When the (11-20) surface plane of Ir2RhCo3 in P3m1 (6.6 Å film) is calculated with HSE06 hybrid DFT, the calculated electronic band gap is 0.00 eV.
When the (11-20) surface plane of RhPd in P3m1 (9.5 Å film) is calculated with PET-OMat-S (machine-learned potential), the surface formation energy is 1.85 J/m2.
We ran DFT (PBEsol) on the (100) surface plane of CrCuAl in P4/nmm (8.8 Å film) and found that its calculated electronic band gap is 0.00 eV.
When the (010) surface plane of NiSbO2 in C2221 (8.4 Å film) is calculated with PBEsol+DMFT, the largest paramagnetic-state d-shell local moment at long times is 0.889 μ_B and the maximum instantaneous local moment of a d shell is 1.059 μ_B.
We ran r2SCAN meta-GGA on ordered Mg0.2Cd0.6Hg0.2O in Cm and found that its D_calc is 8.348 g cm⁻³, its average distance from each atom to its closest neighbor is 2.217 Å, its lattice parameter a is 10.47 Å, its b-axis length is 4.634 Å, its c is 7.343 Å and its angle β between the conventional lattice vectors a and c is 134.2 °.
When a substitutional gallium impurity at the copper site in CuCNS in P63mc (1 in 8) is calculated with HSE06 hybrid DFT (remark: doubtful: it includes the strain energy of another functional's geometry), the energy of substitution is 1.11 eV.
We ran r²SCAN+D3(BJ)-ATM on the (100) surface of CaZn2Si2 in I4/mmm (6.3 Å film) and found that its D(E) averaged from about 0.2 eV below to about 0.2 eV above EF is 0.414 states/eV per atom.
We ran r²SCAN+D3(BJ) on ScZrRuAg in P4mm and found that its D(E) averaged from about 0.2 eV below to about 0.2 eV above EF is 0.794 states/eV per atom and its mean magnitude of the group velocity on the Fermi surface is 3.571 10⁵ m/s.